First-principles data

[GGA-PBEsol] Bi2Au2CaBa in P-3m1: shear modulus (Hill average) = 23.81 GPa, Young's modulus (Hill average) = 61.07 GPa, elastic constant C11 = 116.0 GPa, elastic constant C12 = 57.77 GPa, elastic constant C13 = 23.24 GPa, elastic constant C33 = 45.40 GPa
[MACE-MPA-0 (machine-learned potential)] Ba2NaO3 in Immm: shear modulus (Hill average) = 20.89 GPa, Young's modulus (Hill average) = 54.85 GPa, Poisson's ratio (Hill average) = 0.313, longitudinal speed of sound in a polycrystal = 3.926 km/s, transverse speed of sound in a polycrystal = 2.049 km/s, elastic Debye temperature = 254.8 K
[GGA-PBEsol] KCsC8N6 in Cm: shear modulus (Hill average) = 3.65 GPa, Young's modulus (Hill average) = 9.78 GPa, highest zone-centre vibration of the computed cell = 2241 cm⁻¹, Poisson's ratio (Hill average) = 0.341, longitudinal speed of sound in a polycrystal = 2.940 km/s, transverse speed of sound in a polycrystal = 1.444 km/s
[GGA-PBEsol] BaYAgTe3 in Cmcm: shear modulus (Hill average) = 19.77 GPa, Young's modulus (Hill average) = 50.88 GPa, Poisson's ratio (Hill average) = 0.287, longitudinal speed of sound in a polycrystal = 3.210 km/s, transverse speed of sound in a polycrystal = 1.756 km/s
[r²SCAN] Ba2AlBiO6 in Fm-3m: shear modulus (Hill average) = 93.63 GPa, Young's modulus (Hill average) = 231.6 GPa, Poisson's ratio (Hill average) = 0.237, longitudinal speed of sound in a polycrystal = 6.014 km/s, transverse speed of sound in a polycrystal = 3.532 km/s
[GGA-PBEsol] Zn2PBr in I-42d: shear modulus (Hill average) = 19.07 GPa, Young's modulus (Hill average) = 50.51 GPa, elastic constant C11 = 60.38 GPa, elastic constant C12 = 40.09 GPa, elastic constant C13 = 39.34 GPa
[PET-MAD-S 1.6 (machine-learned potential)] ZrHf3GeSi in C2: shear modulus (Hill average) = 81.81 GPa, Young's modulus (Hill average) = 200.3 GPa, highest zone-centre vibration of the computed cell = 310.5 cm⁻¹, energy of mixing from Hf4GeSi and Zr4GeSi in the I422 structure = 1.489 meV/atom, Poisson's ratio (Hill average) = 0.225, longitudinal speed of sound in a polycrystal = 4.671 km/s
[PET-OMat-S (machine-learned potential)] AlGa2SbAs2 in Cm: shear modulus (Hill average) = 35.12 GPa, Young's modulus (Hill average) = 87.04 GPa, Poisson's ratio (Hill average) = 0.239, Vickers hardness (empirical estimate) = 5.303 GPa, longitudinal speed of sound in a polycrystal = 4.660 km/s, transverse speed of sound in a polycrystal = 2.728 km/s
[HSE] InAlCdO4 in Imma: shear modulus (Hill average) = 65.27 GPa, Young's modulus (Hill average) = 172.9 GPa, highest zone-centre vibration of the computed cell = 679.6 cm⁻¹, energy of mixing from CdAl2O4 and CdIn2O4 in the Fd-3m structure = 36.74 meV/atom, Poisson's ratio (Hill average) = 0.324, longitudinal speed of sound in a polycrystal = 6.331 km/s
[PET-OMat-S (machine-learned potential)] Ti2BTe in R-3m: shear modulus (Hill average) = 73.25 GPa, Young's modulus (Hill average) = 182.0 GPa, elastic constant C11 = 211.2 GPa, elastic constant C12 = 71.08 GPa, elastic constant C13 = 72.32 GPa, elastic constant C33 = 205.9 GPa
[PET-OMAD-S+D3(BJ) (machine-learned potential)] SnMgAg2S3Se in Cm: shear modulus (Hill average) = 14.31 GPa, Young's modulus (Hill average) = 39.84 GPa, Poisson's ratio (Hill average) = 0.392, longitudinal speed of sound in a polycrystal = 4.101 km/s, transverse speed of sound in a polycrystal = 1.731 km/s, elastic Debye temperature = 204.3 K
[MACE-MPA-0 (machine-learned potential)] WAlGaO6 in P-31c: shear modulus (Hill average) = 87.29 GPa, Young's modulus (Hill average) = 226.0 GPa, elastic constant C11 = 341.3 GPa, elastic constant C12 = 144.3 GPa, elastic constant C13 = 111.4 GPa, elastic constant C33 = 258.7 GPa
[rVV10] PbCa2I6 in C2/m: shear modulus (Hill average) = 7.34 GPa, Young's modulus (Hill average) = 19.11 GPa, Poisson's ratio (Hill average) = 0.302
[PET-MAD-S 1.6 (machine-learned potential)] Ag3FrS2 in P-3m1 (remark: doubtful: it relaxed to a cell whose proportions differ from the given one's by over 8%): shear modulus (Hill average) = 8.51 GPa, Young's modulus (Hill average) = 21.41 GPa, elastic constant C11 = 27.87 GPa, elastic constant C12 = 10.18 GPa, elastic constant C13 = 10.10 GPa, elastic constant C33 = 18.50 GPa
[PET-OMAD-S (machine-learned potential)] Tl2AgRbBrCl3 in Pm: shear modulus (Hill average) = 4.69 GPa, Young's modulus (Hill average) = 12.68 GPa, Poisson's ratio (Hill average) = 0.352, longitudinal speed of sound in a polycrystal = 1.994 km/s, transverse speed of sound in a polycrystal = 0.952 km/s, elastic Debye temperature = 100.8 K
[PET-OMat-S (machine-learned potential)] PtCoW in Imm2: shear modulus (Hill average) = 106.7 GPa, Young's modulus (Hill average) = 281.0 GPa, Poisson's ratio (Hill average) = 0.317, longitudinal speed of sound in a polycrystal = 4.793 km/s, transverse speed of sound in a polycrystal = 2.479 km/s, elastic Debye temperature = 343.1 K
[GGA-PBEsol] RuKF6 in P312: shear modulus (Hill average) = 3.61 GPa, Young's modulus (Hill average) = 9.79 GPa, elastic constant C11 = 12.86 GPa, elastic constant C12 = 8.40 GPa, elastic constant C13 = 11.54 GPa, elastic constant C33 = 22.39 GPa
[GGA-PBEsol] Mg7CaSe8 in F-43m: shear modulus (Hill average) = 11.84 GPa, Young's modulus (Hill average) = 32.69 GPa, elastic constant C11 = 54.64 GPa, elastic constant C12 = 41.09 GPa, elastic constant C44 = 17.20 GPa, highest zone-centre vibration of the computed cell = 303.2 cm⁻¹
[PET-OMAD-S (machine-learned potential)] Cd2Zn2SeTe3 in R3m: shear modulus (Hill average) = 17.71 GPa, Young's modulus (Hill average) = 47.08 GPa, elastic constant C11 = 70.07 GPa, elastic constant C12 = 31.97 GPa, elastic constant C13 = 31.14 GPa, elastic constant C33 = 85.09 GPa
[PET-OMAD-S (machine-learned potential)] PbCu2BeSe4 in I-42m: shear modulus (Hill average) = 22.00 GPa, Young's modulus (Hill average) = 58.88 GPa, elastic constant C11 = 82.08 GPa, elastic constant C12 = 50.36 GPa, elastic constant C13 = 52.29 GPa, elastic constant C33 = 71.93 GPa
[PET-OMat-S (machine-learned potential)] GaMoB4 in Immm: shear modulus (Hill average) = 133.3 GPa, Young's modulus (Hill average) = 334.1 GPa, Poisson's ratio (Hill average) = 0.253, longitudinal speed of sound in a polycrystal = 7.941 km/s, transverse speed of sound in a polycrystal = 4.564 km/s, elastic Debye temperature = 724.5 K
[GGA-PBEsol] Ba3SiS4O in R3m: shear modulus (Hill average) = 15.59 GPa, Young's modulus (Hill average) = 41.87 GPa, elastic constant C11 = 81.69 GPa, elastic constant C12 = 51.77 GPa, elastic constant C13 = 27.16 GPa
[PET-MAD-S 1.6+D3(BJ) (machine-learned potential)] ZnCd4Se2Te3 in R3m: shear modulus (Hill average) = 15.24 GPa, Young's modulus (Hill average) = 41.05 GPa, elastic constant C11 = 69.09 GPa, elastic constant C12 = 32.91 GPa, elastic constant C13 = 30.11 GPa, elastic constant C33 = 78.45 GPa
[PET-OMat-S (machine-learned potential)] BiLaCs2Te4 in P2/m: shear modulus (Hill average) = 12.72 GPa, Young's modulus (Hill average) = 32.38 GPa, Poisson's ratio (Hill average) = 0.273, longitudinal speed of sound in a polycrystal = 2.749 km/s, transverse speed of sound in a polycrystal = 1.536 km/s, elastic Debye temperature = 145.0 K
[PET-OMat-S (machine-learned potential)] NiMoGe in Imma: shear modulus (Hill average) = 83.61 GPa, Young's modulus (Hill average) = 219.5 GPa, Poisson's ratio (Hill average) = 0.313, longitudinal speed of sound in a polycrystal = 5.701 km/s, transverse speed of sound in a polycrystal = 2.976 km/s, elastic Debye temperature = 418.1 K
[PET-OMAD-S+D3(BJ) (machine-learned potential)] ordered ZnSe0.8Te0.2 in Imm2: shear modulus (Hill average) = 26.26 GPa, Young's modulus (Hill average) = 69.35 GPa, Poisson's ratio (Hill average) = 0.321, longitudinal speed of sound in a polycrystal = 4.196 km/s, transverse speed of sound in a polycrystal = 2.156 km/s, elastic Debye temperature = 254.1 K
[MACE-MPA-0 (machine-learned potential)] AlTiSe in P4/nmm: shear modulus (Hill average) = 53.28 GPa, Young's modulus (Hill average) = 133.1 GPa, elastic constant C11 = 139.4 GPa, elastic constant C12 = 99.44 GPa, elastic constant C13 = 45.61 GPa, elastic constant C33 = 142.5 GPa
[PET-MAD-S 1.6 (machine-learned potential)] ScFrTe2 in P63/mmc: shear modulus (Hill average) = 17.43 GPa, Young's modulus (Hill average) = 43.81 GPa, elastic constant C11 = 52.42 GPa, elastic constant C12 = 16.11 GPa, elastic constant C13 = 18.61 GPa, elastic constant C33 = 60.02 GPa
[GGA-PBEsol] Al2Rh4NbTi in Pmm2: shear modulus (Hill average) = 69.30 GPa, Young's modulus (Hill average) = 186.1 GPa, Poisson's ratio (Hill average) = 0.342, longitudinal speed of sound in a polycrystal = 5.760 km/s, transverse speed of sound in a polycrystal = 2.820 km/s, elastic Debye temperature = 387.2 K
[PET-OMat-S (machine-learned potential)] ZnPt2Rh in Cmmm: shear modulus (Hill average) = 84.49 GPa, Young's modulus (Hill average) = 223.1 GPa, Poisson's ratio (Hill average) = 0.320, longitudinal speed of sound in a polycrystal = 4.505 km/s, transverse speed of sound in a polycrystal = 2.316 km/s, elastic Debye temperature = 315.1 K
[SevenNet-l3i5 (machine-learned potential)] ZrRuRhGa in F-43m: shear modulus (Hill average) = 35.22 GPa, Young's modulus (Hill average) = 99.83 GPa, elastic constant C11 = 228.2 GPa, elastic constant C12 = 187.2 GPa, elastic constant C44 = 50.55 GPa, Poisson's ratio (Hill average) = 0.417
[GGA-PBEsol] Cu2ScNaCl6 in R-3: shear modulus (Hill average) = 9.24 GPa, Young's modulus (Hill average) = 24.64 GPa, highest zone-centre vibration of the computed cell = 314.5 cm⁻¹, Poisson's ratio (Hill average) = 0.334, longitudinal speed of sound in a polycrystal = 3.506 km/s, transverse speed of sound in a polycrystal = 1.751 km/s